Simulation summary

| crystal | space group | system | theory | result | experiment |
|---|---|---|---|---|---|
| Ba1 Cl1 K3 Se2 | P4/mmm | - | PBEsol | lattice parameter a 6.477 angstrom; lattice parameter c 6.328 angstrom | - |
| Hg1 O8 S1 Se1 Zn1 | Pm | - | PBEsol | lattice parameter a 4.857 angstrom; b 6.367 angstrom; lattice parameter c 4.886 angstrom | - |
| Al1 Ga1 N2 | Pmn2$_1$ | substitutional oxygen on the nitrogen site (next to 1 Al and 3 Ga), site fraction 1/16 | PBEsol | lattice parameter a 3.157 angstrom; b 5.463 angstrom; lattice parameter c 5.125 angstrom; average bond length at the dopant site (4 nearest neighbors) 1.998 angstrom; relative change in mean atomic volume 1.277 % | - |
| SnSi3Ge4 | P3m1 | Bi substituting for Ge (site 2 of 4), 1 in 16 | LDA | lattice parameter a 3.990 angstrom; lattice parameter c 13.25 angstrom; average bond length at the dopant site (4 nearest neighbors) 2.749 angstrom; relative change in mean atomic volume 2.067 % | - |
| ZrN (zirconium nitride) | Immm | - | PBE | lattice parameter a 3.249 angstrom; b 3.251 angstrom; lattice parameter c 4.595 angstrom; volumetric mass density 7.200 g cm⁻³; average nearest-neighbor distance ⟨d$_{NN}$⟩ 2.297 angstrom; average distance between N and its 6 nearest neighbours 2.298 angstrom | ZrN (B1, Fm-3m): density = 7.3 g/cm³ (X-ray) |
| Cd1 Hg5 Te6 | P1 | - | r²SCAN | lattice parameter a 4.607 angstrom; b 8.134 angstrom; lattice parameter c 11.23 angstrom | - |
| MgCd2SeTe2 | P3m1 | As substituting for Te (next to 4 Cd), 1 in 8 | r²SCAN | lattice parameter a 4.441 angstrom; lattice parameter c 11.07 angstrom; average bond length at the dopant site (4 nearest neighbors) 2.591 angstrom; relative change in mean atomic volume -2.272 % | - |
| F1 P1 Pb2 | R-3m | substitutional sulfur on the phosphorus site, dopant: S, 12.5% | r²SCAN | lattice parameter a 4.154 angstrom; lattice parameter c 18.36 angstrom; average bond length at the dopant site (6 nearest neighbors) 2.946 angstrom; relative change in mean atomic volume 0.433 % | - |
| Si4 Ti1 V1 | Amm2 | - | PBE | lattice parameter a 3.569 angstrom; b 3.487 angstrom; lattice parameter c 13.23 angstrom; volumetric mass density 4.261 g cm⁻³; average nearest-neighbor distance ⟨d$_{NN}$⟩ 2.485 angstrom; minimum interatomic distance 2.399 angstrom | - |
| La5 O9 Y1 | Cm | substitutional fluorine on the oxygen site (site 1 of 9), site fraction 1/18 | PBEsol | lattice parameter a 13.68 angstrom; b 3.926 angstrom; lattice parameter c 9.028 angstrom; average bond length at the dopant site (4 nearest neighbors) 2.492 angstrom; relative change in mean atomic volume 1.214 % | - |
| Bi1 Mg3 Sb1 | P3m1 | substitutional indium on the magnesium site (next to 3 Bi and 3 Sb), doped at 1 in 18, biaxially strained by -0.8% in the (0001) plane | PBEsol | lattice parameter a 4.566 angstrom; lattice parameter c 7.337 angstrom; average bond length at the dopant site (6 nearest neighbors) 3.170 angstrom; relative change in mean atomic volume 0.649 % | - |
| Co2 Rh1 | P-6m2 | substitutional gold on the cobalt site (site 3 of 5), dopant: Au, 12.5% | PBE | lattice parameter a 2.662 angstrom; lattice parameter c 25.39 angstrom; average bond length at the dopant site (12 nearest neighbors) 2.774 angstrom; relative change in mean atomic volume 5.315 % | - |